Co2TaSn in Fm-3m
functional: DFT (r2SCAN)
lead of parallel spins over the best other order: 44 meV per magnetic atom

CoNi2Cu2 in R-3m
functional: DFT (r2SCAN)
remark: the magnetic order is undecided
lead of parallel spins over the best other order: -2 meV per magnetic atom

UGaSi in Imma
functional: DFT (r2SCAN)
lead of parallel spins over the best other order: -18 meV per magnetic atom

GdOSe in I4/mmm
functional: DFT (r2SCAN)
lead of parallel spins over the best other order: -4 meV per magnetic atom